DFT results

crystal; space group; method; result
K2NiP2; Cmcm; r²SCAN; formation energy per atom -0.6 eV/atom
Li2Ti3Pd2CuIn3; I-4m2; HSEsol; net spin moment 0.0 μ_B/atom